Calculations on TiGe<sub>2</sub>F<sub>8</sub> [C2/c] with r²SCAN+U+rVV10 yield a net magnetic moment μ of 0.00 μ_B/atom.
With r²SCANh, we obtain for RuBaO<sub>3</sub> [Pmn2<sub>1</sub>] an enthalpy of formation of -2.03 eV per atom.
Calculations on HfAsSe [P4/nmm] with r²SCAN+rVV10 yield a calculated energy gap of 0.00 eV.
Calculations on Ta<sub>2</sub>ScC<sub>3</sub> [P-3m1] with r2SCAN yield an atomic volume of 11.5 Å3/atom.
Calculations on IrO<sub>2</sub> [P-3m1] with r2SCAN yield a calculated energy gap of 0.00 eV. Experimentally, IrO2 (rutile, P42/mnm) has a band gap of 0 eV (metallic, no gap).
Calculations on Rb$_{2}$CaCdF$_{6}$ [#26] (start: r²SCAN) with G₀W₀@r²SCAN yield a lowest direct r2SCAN+G0W0 bandgap of 8.30 eV and an energy difference between the lowest direct and fundamental quasiparticle gaps (G₀W₀, r²SCAN starting point) of 0.30 eV.
With r2SCAN, we obtain for the (100) surface of Be<sub>5</sub>Ge<sub>2</sub>Si<sub>3</sub>N<sub>10</sub> [I-4] a surface energy γ of 3.11 J/m^2.
With HSE06, we obtain for Ca<sub>20</sub>Si<sub>8</sub>O<sub>42</sub>C<sub>3</sub> [P1] a calculated smallest direct gap of 4.22 eV.
Calculations on MoO4P [Cmcm] with r2SCAN yield a net magnetic moment μ of 0.00 μ_B/atom.
Calculations on Al<sub>2</sub>Zn<sub>12</sub>Ni<sub>15</sub>As<sub>2</sub> [P2/m] with r2SCAN yield a mass density of 8.36 g/cm³, an energy above the convex hull of competing phases of 37 meV atom⁻¹, a cohesion energy of 3.51 eV per atom and a DOS at the Fermi level of 0.49 per eV per atom.
Calculations on Al<sub>7</sub>Pd<sub>16</sub>Hf<sub>6</sub> [Fm-3m] with LDA yield an atomic volume of 15.2 Å3/atom.
Calculations on TaIn<sub>17</sub>Sb<sub>6</sub>S<sub>36</sub> [Pm] with HSEsol (remark: the magnetic order is undecided) yield a net magnetic moment μ of 0.03 μ_B/atom.